Computed values

According to RPBE//rev-vdW-DF2, the elementary step CHNH2* + * → CNH2* + H* on W(110) (remark: not checked against measurements) has a reaction energy (each species adsorbed separately) of -0.60 eV.

At the ωB97M-V//r²SCAN+rVV10 level, the ligand transfer F* + BCl3 → Cl* + BFCl2, which hands Cl to a top Hf atom (originally bonded to 5 F and 3 O) on m-HfO2(-111) fluorinated to 18.3 F per nm² (1.31 nm² cell) (remark: not checked against measurements; a surface atom is also pulled from its site; the starting site has a lower form; the surface is metastable, as it has a lower form) shows a reaction energy (from the separated reactants to the adsorbed products, before desorption) of -0.14 eV.

According to r²SCAN+rVV10//rev-vdW-DF2, the reaction CH2CHC* → CHCHC* + H* on Si-terminated C54-TiSi2(111) (remark: not checked against measurements) has a reaction energy (each species adsorbed separately) of 0.02 eV.

At the rev-vdW-DF2 level, the elementary step CH3NH2* + * → CH3* + NH2* on tetragonal MoSi2(112) with Si termination (remark: not checked against measurements) shows a reaction energy (each species adsorbed separately) of -1.17 eV.

According to r²SCAN+rVV10//rev-vdW-DF2, CH3I* → CH3* + I* on the Al-terminated θ-CuAl2(001) surface (remark: not checked against measurements) has a reaction energy (each species adsorbed separately) of -1.85 eV.

At the r²SCAN+rVV10//rev-vdW-DF2 level, surface decomposition of CHNH* to HCN* + H* on the Si termination of tetragonal-phase WSi2(112) (remark: not checked against measurements; the surface itself rearranges) shows a reaction energy (each species adsorbed separately) of -0.37 eV.

According to optB88-vdW//rev-vdW-DF2, the decomposition of adsorbed acetylacetonate to CH3C(O)CHC(CH2)O* and H* over Mo(111) (acac: acetylacetonate) (remark: not checked against measurements) has a reaction energy (each species adsorbed separately) of -0.38 eV.

According to ωB97M-V//r²SCAN+rVV10 with a CCSD(T) cluster correction, the reaction H* + H* → H2(g) (recombinative desorption) at the two atoms of one dimer (Si-H and Si-H) on H-covered Si(001)-2×1, strained by −3.0% in its plane (2.22 nm² cell) (remark: not checked against measurements) has a reaction energy (to the separated products) of 2.27 eV, a reaction energy (to the adsorbed products, before desorption) of 2.20 eV and a desorption energy of the gaseous product of 0.07 eV.

At the r²SCAN+rVV10//rev-vdW-DF2 level, the reaction Al(acac)Cl* → Al(acac)* + Cl* on Al-terminated RuAl(100) (acac: acetylacetonate) (remark: this method puts whole depositions too far uphill) shows a reaction energy (each species adsorbed separately) of 1.01 eV.

According to RPBE//rev-vdW-DF2, the dissociation step *B2 → 2 *B on the (100) facet of CoSi terminated by both Co and Si (remark: not checked against measurements; the surface itself rearranges) has a reaction energy (each species adsorbed separately) of 1.83 eV.

At the RPBE//rev-vdW-DF2 level, the reaction Rh(acac)(cod)* → Rh(cod)* + acac* on Rh(111) (acac: acetylacetonate, cod: 1,5-cyclooctadiene) (remark: this method puts whole depositions too far uphill) shows a reaction energy (each species adsorbed separately) of -0.37 eV.

At the optB88-vdW//rev-vdW-DF2 level, O atom transfer from adsorbed HCHO to the Si-terminated Mo3Si(110) surface, leaving CH2* (remark: not checked against measurements) shows a reaction energy (each species adsorbed separately) of -0.84 eV.